Relaxed structures from a DFT study of interstitial H near the interface of orthorhombic Hf0.5Zr0.5O2(100) on amorphous SiO2

They can include metastable forms and reference structures, such as a clean host or a free molecule. Learned potentials proposed many of the starting structures, and made any amorphous part.

A periodic cell (HHf25O174Si37Zr25, charge +1), relaxed in HSE06:
262
Lattice="11.3069 0 0 0.0483 11.343 0 0 0 25.8547" pbc="T T T"
O 9.686 7.975 0.018
O 11.199 10.249 0.06
O 6.74 1.058 0.181
O 2.878 5.995 0.158
O 4.954 7.642 0.231
O 9.308 1.88 0.291
O 0.341 6.771 0.324
O 7.265 8.84 0.258
O 4.895 4.127 0.415
O 2.45 10.916 0.383
Zr 9.113 4.114 0.95
Hf 1.091 4.962 0.943
Zr 2.412 1.824 0.953
Hf 3.554 9.277 1.039
Zr 11.287 8.583 1.203
Zr 4.641 5.836 1.293
Zr 6.827 10.682 1.279
Hf 10.457 0.593 1.44
Hf 5.912 2.774 1.365
Hf 8.222 7.389 1.399
O 4.237 1.612 1.796
O 8.785 10.74 1.757
O 10.906 3.708 1.852
O 6.583 6.199 1.876
O 1.853 8.458 1.892
O 7.684 3.322 2.435
O 2.012 3.4 2.447
O 5.311 10.092 2.408
O 0.92 1.087 2.472
O 8.881 5.604 2.594
O 9.897 7.923 2.563
O 3.2 5.585 2.658
O 4.15 7.914 2.654
O 11.021 10.223 2.701
O 6.475 1.02 2.752
O 0.701 6.15 2.945
O 5.288 4.038 3.011
O 7.48 8.69 2.96
O 9.788 1.624 3.115
O 3.005 10.751 3.056
Zr 4.585 0.51 3.612
Zr 0.25 2.842 3.614
Zr 7.051 5.11 3.645
Zr 2.412 7.326 3.607
Zr 9.257 9.688 3.717
Hf 5.64 8.591 3.95
Hf 7.946 1.807 4.019
Hf 3.418 4.076 4.009
Hf 10.299 6.294 4.014
Hf 1.245 10.879 3.989
O 3.505 1.991 4.481
O 10.342 4.237 4.535
O 5.831 6.536 4.479
O 1.249 8.793 4.513
O 8.103 11.099 4.533
O 5.062 10.34 5.027
O 0.505 1.282 5.051
O 7.3 3.553 5.056
O 2.753 5.816 5.121
O 9.572 8.09 5.054
O 1.675 3.551 5.234
O 8.471 5.818 5.226
O 6.194 1.286 5.343
O 3.946 8.08 5.257
O 10.712 10.378 5.29
O 4.683 4.27 5.71
O 0.18 6.529 5.724
O 6.969 8.821 5.661
O 2.46 11.093 5.734
O 9.172 2.02 5.78
Zr 2.298 1.801 6.28
Zr 9.107 4.075 6.29
Zr 4.578 6.347 6.264
Zr 0.071 8.623 6.268
Zr 6.854 10.872 6.268
Hf 10.364 0.622 6.62
Hf 5.842 2.882 6.636
Hf 1.364 5.137 6.648
Hf 8.119 7.42 6.578
Hf 3.641 9.677 6.596
O 6.425 6.237 7.116
O 1.919 8.558 7.133
O 4.122 1.753 7.187
O 10.937 3.994 7.196
O 8.671 10.856 7.182
O 0.812 1.148 7.639
O 9.887 7.947 7.636
O 5.391 10.247 7.645
O 7.607 3.435 7.702
O 3.149 5.664 7.693
O 1.989 3.405 7.929
O 8.765 5.681 7.852
O 4.276 7.988 7.854
O 11.021 10.225 7.852
O 6.496 1.173 7.974
O 7.517 8.585 8.302
O 5.253 3.965 8.421
O 0.762 6.268 8.351
O 3.052 10.824 8.38
O 9.754 1.791 8.503
Zr 4.71 0.638 8.947
Zr 0.184 2.898 8.948
Zr 6.935 5.22 8.905
Zr 2.512 7.442 8.863
Zr 9.193 9.742 8.887
Hf 10.209 6.41 9.158
Hf 1.207 10.839 9.163
Hf 7.865 1.92 9.282
Hf 3.424 4.064 9.322
Hf 5.7 8.728 9.261
O 5.721 6.631 9.678
O 1.238 8.783 9.655
O 10.281 4.309 9.87
O 8.266 11.304 9.914
O 3.524 1.984 9.966
O 0.548 1.219 10.185
O 9.626 8.145 10.208
O 5.186 10.489 10.239
O 2.745 5.848 10.258
O 7.383 3.701 10.418
O 8.412 6.009 10.41
O 10.727 10.331 10.389
O 3.913 8.226 10.522
O 6.197 1.49 10.633
O 1.62 3.555 10.619
O 7.068 9.008 10.896
O 4.683 4.335 11.026
O 11.31 6.525 11.015
O 2.285 10.894 11.129
Zr 4.474 6.443 11.429
Zr 0.159 8.605 11.432
Zr 2.217 1.589 11.518
O 9.078 2.193 11.503
Zr 9.053 4.406 11.545
Zr 6.782 10.99 11.647
Hf 10.206 0.359 11.73
Hf 8.239 7.619 11.813
Hf 1.281 5.277 11.862
Hf 5.899 3.102 12.105
O 6.402 6.441 12.148
H 8.46 1.911 12.199
O 1.858 8.24 12.262
Hf 3.382 9.528 12.306
O 10.89 4.016 12.523
O 8.533 11.203 12.522
O 0.363 1.514 12.675
O 3.055 5.844 12.837
O 3.546 1.099 12.934
O 9.9 8.229 12.863
O 8.795 5.886 13.014
O 11.032 10.333 12.991
O 6.161 1.324 13.135
O 4.634 7.816 13.146
O 5.188 10.462 13.052
O 7.469 3.894 13.21
O 1.926 3.351 13.277
Si 0.322 2.925 13.447
O 7.293 8.378 13.49
O 4.572 3.487 13.585
Si 6.12 7.32 13.551
Si 4.85 0.574 13.765
O 0.844 5.892 13.767
Si 10.365 9.266 14.043
O 2.704 9.899 14.144
Si 7.813 5.23 14.162
Si 2.318 6.165 14.324
Si 3.202 3.562 14.398
O 6.498 6.116 14.607
O 0.339 8.695 14.814
O 11.052 2.717 14.886
O 9.23 9.596 15.136
O 2.926 4.936 15.187
O 2.591 7.489 15.179
Si 1.903 8.96 15.173
O 4.79 0.713 15.386
O 2.889 2.385 15.463
O 8.682 5.027 15.495
O 0.361 0.312 15.984
Si 11.065 1.785 16.211
Si 4.122 1.854 16.365
O 5.07 3.174 16.536
O 9.534 7.365 16.467
O 9.509 1.599 16.595
Si 9.233 8.953 16.646
Si 9.411 5.782 16.749
O 1.809 9.587 16.677
O 10.798 5.01 17.057
Si 0.569 10.514 17.151
O 0.549 2.642 17.323
O 7.498 3.078 17.332
O 7.811 9.158 17.438
O 10.481 9.691 17.386
Si 6.041 3.591 17.763
O 3.685 1.405 17.86
Si 8.7 2.172 17.867
Si 11.083 3.815 18.131
O 8.63 5.578 18.127
O 6.098 5.165 18.158
O 0.879 11.333 18.511
O 8.095 0.937 18.691
O 9.737 3.096 18.709
Si 7.087 8.921 18.905
O 5.553 2.75 19.048
Si 7.333 5.816 19.023
O 5.473 9.059 19.184
Si 4.247 1.849 19.338
O 0.663 4.33 19.345
O 7.322 7.388 19.304
O 1.286 6.889 19.691
O 7.796 9.963 19.914
Si 8.461 0.06 19.992
Si 0.327 10.935 19.98
O 4.691 0.532 20.131
O 0.57 9.36 20.055
O 10.082 11.23 20.093
O 3.289 2.66 20.379
O 7.458 5.063 20.436
Si 1.165 5.43 20.38
O 3.092 8.709 20.411
Si 1.557 8.223 20.57
Si 4.696 8.789 20.606
O 2.63 5.087 20.929
O 0.997 0.408 21.154
O 5.077 4.341 21.233
O 8.008 0.883 21.279
Si 3.562 3.892 21.431
O 5.204 7.444 21.356
Si 4.685 0.161 21.711
Si 6.581 4.607 21.71
O 0.185 5.521 21.669
O 5.061 9.936 21.693
O 1.066 7.939 22.093
O 7.229 3.25 22.273
O 3.267 0.419 22.384
Si 7.245 1.655 22.434
O 5.754 1.05 22.532
Si 1.694 0.629 22.575
O 6.5 5.763 22.844
Si 0.453 6.623 22.831
Si 5.473 7.015 22.895
O 3.347 3.647 23.025
O 1.379 2.1 23.173
O 4.098 6.676 23.658
O 10.405 6.765 23.694
O 1.238 10.897 23.691
O 8.08 1.388 23.8
O 6.179 8.211 23.753
O 1.616 6.216 23.86
Si 2.493 2.831 24.135
Si 2.834 6.932 24.663
O 3.299 1.73 24.983
O 2.672 8.459 25.171
Si 7.929 1.895 25.296
Si 10.193 6.436 25.279
Si 5.888 8.669 25.253
Si 1.141 11.084 25.274
O 1.859 3.565 25.496
O 10.681 4.79 25.538
O 5.216 10.091 25.644
O 7.442 3.395 25.66
O 0.588 1.204 25.801
O 8.646 5.889 25.834

A periodic cell (HHf25O174Si37Zr25, net moment 1 μB), relaxed in HSE06:
262
Lattice="11.3069 0 0 0.0483 11.343 0 0 0 25.8547" pbc="T T T"
O 9.692 7.967 0.015
O 11.21 10.239 0.048
O 2.88 5.992 0.147
O 6.752 1.052 0.169
O 4.95 7.645 0.238
O 9.32 1.871 0.277
O 0.35 6.766 0.313
O 7.268 8.834 0.263
O 4.907 4.126 0.402
O 2.458 10.919 0.375
Zr 2.42 1.819 0.952
Zr 9.122 4.106 0.951
Hf 1.099 4.961 0.955
Hf 3.561 9.296 1.079
Zr 11.302 8.577 1.197
Zr 4.65 5.833 1.288
Zr 6.844 10.682 1.28
Hf 10.469 0.586 1.433
Hf 5.919 2.772 1.357
Hf 8.232 7.382 1.404
O 8.799 10.729 1.747
O 4.252 1.6 1.778
O 10.917 3.699 1.842
O 6.59 6.195 1.87
O 1.862 8.447 1.898
O 0.941 1.074 2.45
O 7.694 3.313 2.426
O 2.025 3.392 2.436
O 5.338 10.074 2.413
O 3.211 5.576 2.648
O 8.889 5.598 2.591
O 9.916 7.913 2.56
O 6.484 1.01 2.74
O 4.159 7.91 2.669
O 11.035 10.215 2.687
O 0.714 6.135 2.933
O 5.302 4.033 2.996
O 7.501 8.671 2.966
O 3.03 10.726 3.01
O 9.801 1.617 3.095
Zr 4.609 0.491 3.608
Zr 0.267 2.833 3.612
Zr 2.429 7.313 3.62
Zr 7.063 5.104 3.651
Zr 9.275 9.676 3.722
Hf 7.959 1.802 4.014
Hf 3.439 4.072 4.009
Hf 10.313 6.284 4.016
Hf 5.663 8.575 3.967
Hf 1.269 10.863 3.973
O 3.53 1.981 4.449
O 10.36 4.233 4.519
O 5.847 6.522 4.476
O 1.276 8.784 4.51
O 8.125 11.095 4.526
O 0.53 1.262 5.008
O 5.086 10.332 5.026
O 7.317 3.55 5.054
O 2.772 5.805 5.117
O 9.589 8.079 5.058
O 1.696 3.538 5.212
O 8.493 5.81 5.23
O 6.216 1.285 5.333
O 3.97 8.065 5.271
O 10.735 10.356 5.263
O 9.193 2.017 5.736
O 4.702 4.251 5.701
O 0.21 6.526 5.705
O 6.99 8.814 5.663
O 2.508 11.079 5.691
Zr 2.353 1.784 6.248
Zr 9.121 4.066 6.295
Zr 4.592 6.327 6.287
Zr 0.09 8.616 6.269
Zr 6.867 10.882 6.283
Hf 10.367 0.61 6.587
Hf 1.374 5.128 6.649
Hf 8.134 7.419 6.594
Hf 3.671 9.67 6.613
Hf 5.874 2.873 6.665
O 6.446 6.238 7.107
O 1.931 8.579 7.143
O 4.164 1.72 7.173
O 10.967 3.969 7.159
O 8.689 10.825 7.168
O 0.847 1.118 7.551
O 7.644 3.434 7.712
O 3.142 5.665 7.692
O 9.911 7.947 7.651
O 5.426 10.231 7.651
O 11.043 10.213 7.82
O 2.043 3.367 7.883
O 8.806 5.674 7.865
O 4.283 7.973 7.862
O 6.544 1.16 7.98
O 0.752 6.264 8.334
O 7.539 8.565 8.314
O 9.795 1.749 8.383
O 5.238 3.976 8.392
O 3.091 10.822 8.362
Zr 0.267 2.778 8.837
Zr 6.966 5.22 8.921
Zr 2.512 7.425 8.877
Zr 9.232 9.741 8.883
Zr 4.773 0.639 8.966
Hf 1.249 10.78 9.136
Hf 10.207 6.447 9.201
Hf 5.719 8.703 9.286
Hf 7.952 1.936 9.364
Hf 3.444 4.048 9.352
O 5.721 6.612 9.695
O 1.221 8.756 9.658
O 10.345 4.284 9.805
O 3.552 1.984 9.982
O 8.342 11.281 9.97
O 0.684 1.187 10.06
O 9.613 8.159 10.238
O 5.177 10.461 10.24
O 2.744 5.841 10.267
O 7.199 3.705 10.354
O 8.414 5.954 10.44
O 10.739 10.372 10.36
O 3.894 8.205 10.527
O 6.216 1.42 10.625
O 1.572 3.565 10.578
H 10.837 4.156 10.633
O 7.047 8.966 10.912
O 0.044 6.548 10.99
O 9.162 2.207 11.125
O 4.642 4.328 11.053
O 2.293 10.851 11.114
Zr 4.47 6.426 11.442
Zr 2.19 1.55 11.493
Zr 0.133 8.671 11.451
Hf 9.975 0.415 11.646
Zr 8.765 4.225 11.727
Zr 6.74 10.956 11.693
Hf 8.247 7.561 11.845
Hf 1.291 5.319 11.885
Hf 5.923 3.069 12.111
O 6.369 6.429 12.198
O 1.82 8.244 12.29
Hf 3.355 9.51 12.329
O 10.861 4.039 12.431
O 0.279 1.521 12.548
O 8.455 11.144 12.594
O 3.045 5.869 12.872
O 9.902 8.208 12.879
O 10.964 10.356 12.946
O 3.458 1.043 12.968
O 6.09 1.301 13.136
O 8.704 5.918 13.13
O 4.6 7.841 13.144
O 5.147 10.447 13.083
O 1.882 3.337 13.248
Si 0.269 2.915 13.342
O 7.322 3.95 13.399
O 7.263 8.417 13.471
O 4.52 3.451 13.579
Si 6.088 7.369 13.567
Si 4.785 0.564 13.78
O 0.819 5.896 13.781
Si 10.329 9.307 14.021
O 2.688 9.89 14.178
Si 7.721 5.304 14.278
Si 3.156 3.547 14.378
Si 2.287 6.168 14.353
O 6.424 6.232 14.7
O 11.005 2.709 14.792
O 0.295 8.752 14.829
O 9.189 9.606 15.129
O 2.881 4.916 15.19
O 2.529 7.487 15.225
Si 1.86 8.972 15.196
O 4.754 0.718 15.406
O 2.856 2.392 15.476
O 8.583 5.08 15.617
O 0.343 0.338 15.957
Si 11.045 1.817 16.139
Si 4.096 1.872 16.369
O 9.496 1.634 16.548
O 9.514 7.404 16.532
O 5.058 3.183 16.561
Si 9.197 8.992 16.643
O 1.761 9.608 16.703
Si 9.39 5.824 16.813
O 10.789 5.05 17.061
Si 0.524 10.557 17.141
O 0.539 2.685 17.239
O 7.491 3.069 17.364
O 7.77 9.191 17.439
O 10.426 9.756 17.387
Si 8.716 2.171 17.85
Si 6.038 3.592 17.78
O 3.665 1.425 17.873
Si 11.089 3.829 18.098
O 6.12 5.165 18.181
O 8.673 5.597 18.226
O 0.756 0.054 18.501
O 8.155 0.909 18.666
O 9.76 3.087 18.689
Si 7.06 8.938 18.904
O 5.546 2.757 19.07
Si 7.336 5.83 19.061
O 5.446 9.067 19.188
Si 4.236 1.857 19.346
O 0.675 4.319 19.323
O 7.298 7.407 19.307
O 1.27 6.884 19.675
O 7.761 9.978 19.923
Si 8.459 0.059 19.997
O 0.606 9.375 19.993
Si 0.315 10.944 19.975
O 4.684 0.537 20.135
O 10.067 11.181 20.178
O 3.282 2.665 20.394
Si 1.159 5.424 20.364
O 3.087 8.68 20.431
O 7.447 5.094 20.484
Si 1.542 8.22 20.551
Si 4.688 8.784 20.616
O 2.627 5.096 20.916
O 1.005 0.408 21.144
O 7.983 0.929 21.245
O 5.067 4.354 21.25
Si 3.551 3.903 21.438
O 5.219 7.448 21.365
Si 4.68 0.164 21.714
Si 6.564 4.62 21.744
O 0.185 5.513 21.659
O 5.045 9.937 21.698
O 1.007 7.953 22.061
O 7.208 3.261 22.303
O 3.265 0.431 22.385
Si 7.237 1.663 22.435
O 5.753 1.043 22.538
Si 1.69 0.633 22.572
Si 0.438 6.627 22.818
O 6.481 5.767 22.884
Si 5.467 7.031 22.911
O 3.327 3.664 23.029
O 1.371 2.104 23.165
O 4.085 6.705 23.659
O 10.393 6.75 23.686
O 1.24 10.895 23.681
O 8.088 1.382 23.787
O 1.614 6.251 23.84
O 6.176 8.228 23.762
Si 2.482 2.832 24.136
Si 2.823 6.953 24.672
O 3.298 1.728 24.968
O 2.663 8.473 25.188
Si 7.94 1.889 25.288
Si 10.197 6.428 25.278
Si 5.885 8.674 25.269
Si 1.15 11.078 25.267
O 1.858 3.563 25.497
O 10.688 4.786 25.535
O 7.453 3.389 25.649
O 5.219 10.097 25.657
O 0.594 1.199 25.786
O 8.652 5.88 25.834

A periodic cell (HHf25O174Si37Zr25, net moment 1 μB), relaxed in HSE06:
262
Lattice="11.3069 0 0 0.0483 11.343 0 0 0 25.8547" pbc="T T T"
O 9.691 7.975 0.018
O 11.208 10.243 0.056
O 6.748 1.055 0.182
O 2.883 5.994 0.158
O 4.952 7.645 0.236
O 9.318 1.88 0.287
O 0.348 6.774 0.32
O 7.268 8.84 0.255
O 4.906 4.13 0.402
O 2.457 10.919 0.382
Zr 2.413 1.823 0.96
Zr 9.119 4.114 0.954
Hf 1.098 4.968 0.961
Hf 3.56 9.29 1.068
Zr 11.295 8.582 1.207
Zr 4.647 5.834 1.298
Zr 6.838 10.68 1.289
Hf 10.464 0.592 1.441
Hf 5.913 2.776 1.361
Hf 8.227 7.389 1.401
O 4.243 1.611 1.787
O 10.913 3.704 1.845
O 8.793 10.74 1.752
O 6.589 6.203 1.869
O 1.858 8.456 1.893
O 7.687 3.318 2.426
O 2.017 3.396 2.443
O 5.318 10.083 2.409
O 0.931 1.081 2.461
O 3.195 5.582 2.647
O 8.885 5.605 2.586
O 9.903 7.921 2.563
O 6.475 1.014 2.75
O 4.153 7.912 2.663
O 11.026 10.222 2.698
O 0.704 6.147 2.931
O 5.292 4.049 2.992
O 7.488 8.694 2.953
O 3.015 10.74 3.031
O 9.794 1.624 3.102
Zr 4.593 0.501 3.616
Zr 0.256 2.84 3.618
Zr 7.059 5.112 3.648
Zr 2.418 7.327 3.619
Zr 9.269 9.683 3.729
Hf 7.953 1.805 4.018
Hf 3.427 4.079 4.008
Hf 10.306 6.293 4.016
Hf 5.653 8.586 3.961
Hf 1.256 10.871 3.988
O 3.525 1.993 4.465
O 10.347 4.239 4.514
O 5.842 6.535 4.469
O 1.26 8.794 4.508
O 8.117 11.098 4.533
O 0.517 1.276 5.029
O 7.304 3.553 5.043
O 5.075 10.338 5.027
O 2.767 5.816 5.109
O 9.578 8.085 5.054
O 1.688 3.55 5.219
O 8.482 5.815 5.222
O 6.21 1.282 5.343
O 3.959 8.079 5.262
O 10.723 10.369 5.287
O 9.185 2.022 5.745
O 4.695 4.268 5.697
O 0.203 6.538 5.699
O 6.985 8.82 5.657
O 2.49 11.094 5.707
Zr 2.319 1.799 6.271
Zr 9.11 4.073 6.29
Zr 4.588 6.347 6.28
Zr 0.072 8.619 6.285
Zr 6.866 10.871 6.281
Hf 10.366 0.627 6.619
Hf 5.848 2.881 6.642
Hf 1.382 5.15 6.641
Hf 8.131 7.417 6.595
Hf 3.652 9.678 6.608
O 10.962 4.006 7.144
O 6.432 6.243 7.108
O 1.924 8.572 7.127
O 4.14 1.739 7.18
O 8.675 10.853 7.197
O 0.836 1.14 7.591
O 9.895 7.942 7.641
O 7.615 3.432 7.681
O 3.155 5.677 7.679
O 5.407 10.243 7.652
O 8.776 5.672 7.849
O 2.023 3.41 7.908
O 4.275 7.992 7.856
O 11.023 10.226 7.853
O 6.52 1.164 7.982
O 0.758 6.274 8.328
O 7.521 8.583 8.296
O 9.777 1.81 8.402
O 5.244 3.965 8.398
O 3.067 10.835 8.367
Zr 0.217 2.922 8.886
Zr 6.946 5.218 8.921
Zr 2.508 7.437 8.873
Zr 9.213 9.715 8.901
Zr 4.736 0.637 8.959
Hf 10.213 6.345 9.215
Hf 1.22 10.844 9.156
Hf 7.915 1.932 9.282
Hf 3.449 4.053 9.348
Hf 5.703 8.717 9.277
O 5.705 6.629 9.679
O 1.253 8.793 9.65
O 10.352 4.31 9.854
O 3.557 1.979 9.988
O 8.371 11.319 9.983
O 0.593 1.245 10.113
O 2.746 5.833 10.244
O 9.632 8.124 10.222
O 7.313 3.683 10.349
O 5.17 10.481 10.254
O 8.35 6.003 10.415
O 10.743 10.331 10.395
O 3.899 8.224 10.523
O 6.246 1.451 10.633
O 1.643 3.541 10.621
H 10.167 2.597 10.889
O 7.089 9.022 10.868
O 4.702 4.342 11.033
O 0.088 6.576 10.983
O 2.27 10.891 11.106
O 9.319 2.225 11.166
Zr 4.454 6.44 11.434
Zr 0.172 8.626 11.432
Zr 2.186 1.579 11.507
Hf 10.059 0.316 11.729
Zr 8.892 4.373 11.691
Zr 6.759 10.988 11.678
Hf 8.243 7.606 11.82
Hf 1.229 5.244 11.853
Hf 5.953 3.096 12.106
O 6.367 6.479 12.176
O 1.852 8.281 12.301
Hf 3.368 9.555 12.321
O 10.852 3.996 12.535
O 0.287 1.497 12.617
O 8.47 11.198 12.612
O 3.011 5.837 12.816
O 9.91 8.228 12.861
O 3.47 1.024 12.963
O 11.005 10.344 13.009
O 6.103 1.327 13.133
O 8.717 5.986 13.127
O 4.584 7.851 13.137
O 5.18 10.46 13.078
O 1.888 3.3 13.277
O 7.355 4.001 13.338
Si 0.279 2.884 13.43
O 7.25 8.47 13.44
Si 6.084 7.409 13.546
O 4.529 3.443 13.554
Si 4.806 0.573 13.774
O 0.81 5.879 13.761
Si 10.36 9.262 14.046
O 2.709 9.898 14.183
Si 7.726 5.34 14.252
Si 2.287 6.151 14.306
Si 3.174 3.537 14.375
O 6.435 6.27 14.677
O 0.328 8.7 14.838
O 11.036 2.673 14.882
O 2.899 4.916 15.16
O 2.566 7.464 15.179
Si 1.897 8.944 15.183
O 9.222 9.568 15.152
O 4.78 0.72 15.401
O 2.879 2.39 15.483
O 8.578 5.084 15.593
O 0.379 0.294 15.996
Si 11.067 1.761 16.212
Si 4.12 1.868 16.37
O 9.55 7.37 16.542
O 9.516 1.563 16.613
O 5.075 3.184 16.553
Si 9.237 8.956 16.668
O 1.807 9.554 16.701
Si 9.398 5.79 16.805
O 10.778 4.982 17.05
Si 0.579 10.499 17.163
O 0.546 2.627 17.324
O 7.508 3.065 17.344
O 10.476 9.707 17.409
O 7.812 9.166 17.462
Si 6.056 3.59 17.773
O 3.691 1.417 17.872
Si 8.703 2.149 17.874
Si 11.076 3.797 18.129
O 6.133 5.162 18.176
O 8.681 5.578 18.221
O 0.893 11.324 18.522
O 8.081 0.921 18.699
O 9.741 3.066 18.722
Si 7.086 8.922 18.922
O 5.563 2.759 19.064
Si 7.35 5.816 19.064
O 5.47 9.058 19.194
Si 4.256 1.856 19.345
O 0.653 4.325 19.342
O 7.318 7.39 19.327
O 1.271 6.886 19.692
O 7.788 9.96 19.943
Si 8.458 0.057 20.004
Si 0.327 10.934 19.986
O 4.703 0.537 20.138
O 0.565 9.359 20.071
O 10.079 11.228 20.093
O 3.294 2.66 20.387
Si 1.156 5.424 20.378
O 3.088 8.694 20.412
O 7.456 5.071 20.481
Si 1.55 8.216 20.574
Si 4.69 8.782 20.613
O 2.626 5.085 20.92
O 0.987 0.412 21.161
O 5.071 4.348 21.248
O 8.013 0.894 21.285
Si 3.556 3.895 21.438
O 5.207 7.442 21.364
Si 4.683 0.16 21.716
Si 6.569 4.607 21.742
O 0.185 5.512 21.674
O 5.044 9.933 21.698
O 1.062 7.931 22.095
O 7.212 3.246 22.299
O 3.263 0.431 22.377
Si 7.245 1.649 22.448
O 5.758 1.033 22.543
Si 1.69 0.635 22.58
Si 0.453 6.615 22.837
O 6.486 5.762 22.875
Si 5.465 7.022 22.909
O 3.335 3.654 23.03
O 1.374 2.107 23.173
O 4.086 6.689 23.659
O 10.403 6.76 23.693
O 1.244 10.897 23.69
O 8.088 1.378 23.805
O 6.172 8.221 23.758
O 1.617 6.216 23.864
Si 2.486 2.834 24.144
Si 2.828 6.942 24.675
O 3.297 1.728 24.976
O 2.668 8.467 25.179
Si 7.937 1.892 25.301
Si 10.197 6.435 25.284
Si 5.885 8.674 25.263
Si 1.148 11.081 25.276
O 1.86 3.566 25.503
O 10.688 4.793 25.54
O 7.45 3.393 25.652
O 5.217 10.097 25.651
O 0.592 1.202 25.793
O 8.65 5.888 25.832
